DFT results

[r2SCAN+rVV10] Br6IrPbRb (No. 163): computed smallest same-k valence-to-conduction gap with SOC = 1.77 eV
[DFT-r2SCAN] Cs2O6OsTl3 (No. 12): DOS(E_F) (with SOC) = 0.20 per eV per atom